Simulation summary

Within PBEsol, a neutral Na vacancy defect (site 1 of 2) in Na2MnGeO4 (Pc) (32-atom cell) is found to have a net spin moment of the cell of 19 μB and a largest spin moment on one atom of 3.883 μB.
Within HSE06, the (11-20) surface of SrPdF6 (R-3m) (10.9 Å film) is found to have an electron affinity of 6.2 eV.
Within AM05, ZrNb2VN4 (Pmm2) is found to have a density of states within about 0.4 eV of the Fermi level of 0.410 states/eV per atom.
Within HISS, MgAl2GeO6 (100) (C2/c) (7.9 Å film) is found to have an ionization energy of 9.2 eV.
Within PBEsol, Pb5CdS6 (P-3m1) is found to have a lowest optical phonon at the zone centre (negative if imaginary) of 30.36 cm⁻¹.
Within WC, Zr2CoSi2 (001) (C2/m) (8.2 Å film) is found to have a calculated band gap of 0.0 eV.
Within PET-OMat-S (machine-learned potential), Mg6Y2Zr (P6/mmm) is found to have a bulk modulus of 43 GPa.
A neutral Cu vacancy in Y2ScNiCu2Al3 (Amm2) (36-atom cell, from the pure elements) was studied in HSE06 (remark: doubtful: it includes the strain energy of another functional's geometry), where its formation energy equals 0.9 eV.
A N atom occupying an O lattice site (site 2 of 4) in LiBaPO4 (lithium barium orthophosphate) (Cc) (1 in 24) was studied in HSE06, where its lattice constant a equals 5.230 Å, its lattice constant b equals 8.788 Å, its lattice constant c equals 8.631 Å, its mean distance from the doped site to its nearest neighbour equals 1.626 Å and its change in volume per atom equals 0.295 %.
A neutral Ir vacancy defect (next to 8 Ir and 4 Rh) in Ir3Rh2 (I4/mmm) (25-atom cell) was studied in r2SCAN, where its mean outward shift of the defect site's first shell of neighbours equals -0.024 Å and its largest shift of a host atom equals 0.049 Å.
BaCaO2 (P-6m2) was studied in SevenNet-0 (machine-learned potential), where its volume equals 18 Å³/atom.
Within EV93, MgTi2Ga2 (101) (P4/mbm) (9.2 Å film) is found to have a density of states within about 0.2 eV of the Fermi level of 0.794 states/eV per atom.